Ru₂SrGe₂ (I4/mmm, No. 139), (100) facet, film thickness 4.3 Å | GGA-PBEsol | DOS within ~0.2 eV of E_F 1.052 states/eV per atom
ordered Hf₀.₅Ti₀.₅Ni (P2₁/m, No. 11), (010) facet, film thickness 5.9 Å | GGA-PBEsol | DOS within ~0.2 eV of E_F 1.191 states/eV per atom
ZnZr₃O (Cmcm, No. 63), (110) facet, film thickness 9.7 Å | HSE | DOS within ~0.2 eV of E_F 0.603 states/eV per atom
Y₃Ca (P6̄m2, No. 187) | HISS | DOS within ~0.2 eV of E_F 1.122 states/eV per atom | Fermi-surface average of v_F 1.771 10⁵ m/s
SnPd₂Ti₂ (R3̄m, No. 166), (0001) facet, film thickness 4.7 Å | GGA-PBEsol | DOS within ~0.2 eV of E_F 0.974 states/eV per atom | degree of spin polarisation around E_F 22.50 % | maximum site-projected spin moment 0.458 μB
Ba2IrNiZn6 (R-3m), (11-20) surface, 6.6 Å film | r²SCAN | DOS within ~0.2 eV of E_F 0.498 states/eV per atom
NiZr₄Ge (I422, No. 97), (100) facet, film thickness 6.5 Å | DFT-LDA | DOS within ~0.2 eV of E_F 1.210 states/eV per atom
V₂HfP (Cmcm, No. 63), (100) facet, film thickness 5.0 Å | r²SCAN | DOS within ~0.2 eV of E_F 1.012 states/eV per atom